Q: What does ωB97M-V//ωB97X-D3(BJ) give for the gas-phase dissociation SiHMeCl⁻ → SiHCl⁻ + CH3 (remark: not checked against measurements)?
A: The dissociation energy D_0 is 3.01 eV.

Q: What does ωB97M-V//ωB97X-D3(BJ) give for the gas-phase dissociation MoCl4(OtBu)⁻ → MoCl3(OtBu)⁻ + Cl (remark: not checked against measurements; far from the other functionals)?
A: The dissociation energy D_0 is 3.51 eV.

Task: estimate the ωB97M-V//ωB97X-D3(BJ) result for the gas-phase dissociation NiCp(allyl)⁻ → Ni(allyl) + Cp⁻ (remark: not checked against measurements).
Answer: dissociation energy D_0 2.44 eV

Task: estimate the ωB97M-V//ωB97X-D3(BJ) result for gas-phase elimination of atomic oxygen from OsOCl<sub>3</sub>⁺ yielding OsCl<sub>3</sub>⁺ (remark: not checked against measurements).
Answer: dissociation energy D_0 4.41 eV

Task: estimate the ωB97M-V//ωB97X-D3(BJ) result for the breakup of the free negative ion SiHFClBr⁻ into SiHClBr⁻ and F fragments (remark: not checked against measurements).
Answer: dissociation energy D_0 4.52 eV

Q: What does ωB97M-V//ωB97X-D3(BJ) give for the gas-phase dissociation Ni(CO)3(PMe3)⁺ → Ni(CO)2(PMe3) + CO⁺ (remark: not checked against measurements; the double hybrid and the other functionals disagree)?
A: The dissociation energy D_0 is 8.51 eV.

Task: estimate the ωB97M-V//ωB97X-D3(BJ) result for the gas-phase dissociation Hf(EtCp)(NMe2)⁺ (rearranged) → Hf(EtCp) + NMe2⁺ (remark: not checked against measurements; a ground state's spin is unsure; the ion is taken intact, though it has a lower isomer).
Answer: dissociation energy D_0 7.50 eV

Task: estimate the ωB97M-V//ωB97X-D3(BJ) result for the gas-phase dissociation IrMeF⁻ (rearranged) → IrF + CH3⁻ (remark: not checked against measurements; includes a large, rough spin-orbit shift; unsure, as CCSD(T) disagrees; a ground state's spin is unsure).
Answer: dissociation energy D_0 4.76 eV

Q: What does ωB97M-V//ωB97X-D3(BJ) give for the gas-phase dissociation Ru(allyl)Br(CO)⁻ → RuBr(CO) + allyl⁻ (remark: not checked against measurements; a ground state's spin is unsure)?
A: The dissociation energy D_0 is 4.50 eV.

Task: estimate the ωB97M-V//ωB97X-D3(BJ) result for the gas-phase dissociation HfMeCl⁺ → HfCl⁺ + CH3 (remark: not checked against measurements; spin-contaminated).
Answer: dissociation energy D_0 3.07 eV

Task: estimate the ωB97M-V//ωB97X-D3(BJ) result for the gas-phase dissociation SnH3(OSiMe3)⁻ → SnH3 + OSiMe3⁻ (remark: not checked against measurements).
Answer: dissociation energy D_0 1.27 eV

Q: What does ωB97M-V//ωB97X-D3(BJ) give for the gas-phase dissociation SnCl3(NEt2)⁺ → SnCl2(NEt2) + Cl⁺ (remark: not checked against measurements; the ion is at best metastable)?
A: The dissociation energy D_0 is 8.19 eV.

Q: What does ωB97M-V//ωB97X-D3(BJ) give for the gas-phase fragmentation of the CdCl anion to Cl⁻ and neutral Cd (remark: not checked against measurements)?
A: The dissociation energy D_0 is 0.72 eV.

Q: What does ωB97M-V//ωB97X-D3(BJ) give for the gas-phase dissociation Si(nBu)Cl3⁻ → SiCl3⁻ + nBu (remark: not checked against measurements)?
A: The dissociation energy D_0 is 1.21 eV.

Task: estimate the ωB97M-V//ωB97X-D3(BJ) result for the gas-phase dissociation Ni(CO)3(SMe2)⁻ (in loosely held pieces) → Ni(CO)3⁻ + Me2S (remark: not checked against measurements; the double hybrid and the other functionals disagree).
Answer: dissociation energy D_0 0.26 eV

Q: What does ωB97M-V//ωB97X-D3(BJ) give for the gas-phase dissociation RuI(CO)4⁻ → RuI(CO)3⁻ + CO (remark: not checked against measurements)?
A: The dissociation energy D_0 is 1.02 eV.

Task: estimate the ωB97M-V//ωB97X-D3(BJ) result for the gas-phase dissociation InMe(dmae)⁺ → In(dmae)⁺ + CH3 (dmae: 2-dimethylaminoethoxo) (remark: not checked against measurements).
Answer: dissociation energy D_0 2.95 eV

Q: What does ωB97M-V//ωB97X-D3(BJ) give for the gas-phase dissociation FeCp(SiH3)(CO)2⁻ → FeCp(CO)2⁻ + SiH3 (remark: not checked against measurements)?
A: The dissociation energy D_0 is 1.97 eV.

Task: estimate the ωB97M-V//ωB97X-D3(BJ) result for the gas-phase dissociation CF3OO⁺ (in loosely held pieces) → CF3O⁺ (much stretched) + O (parent molecule: trifluoromethylperoxyl radical) (remark: not checked against measurements; DFT may falsely share the charge between the ion's pieces).
Answer: dissociation energy D_0 5.01 eV

Q: What does ωB97M-V//ωB97X-D3(BJ) give for the gas-phase dissociation ZnH(OSiMe3)⁻ → Zn(OSiMe3) + H⁻ (remark: not checked against measurements)?
A: The dissociation energy D_0 is 2.78 eV.

Q: What does ωB97M-V//ωB97X-D3(BJ) give for the unimolecular decomposition of the isolated SiCl<sub>2</sub>(NCO) cation to SiCl<sub>2</sub> + NCO⁺ (remark: not checked against measurements)?
A: The dissociation energy D_0 is 7.14 eV.

Q: What does ωB97M-V//ωB97X-D3(BJ) give for the gas-phase dissociation PH(iPr)⁻ → P(iPr) + H⁻ (remark: not checked against measurements)?
A: The dissociation energy D_0 is 3.56 eV.

Task: estimate the ωB97M-V//ωB97X-D3(BJ) result for the gas-phase dissociation SbH2(SMe)⁺ → SbH(SMe)⁺ + H (remark: not checked against measurements).
Answer: dissociation energy D_0 1.56 eV

Q: What does ωB97M-V//ωB97X-D3(BJ) give for the gas-phase dissociation ZrMe2⁻ → ZrMe⁻ + CH3 (remark: not checked against measurements)?
A: The dissociation energy D_0 is 3.02 eV.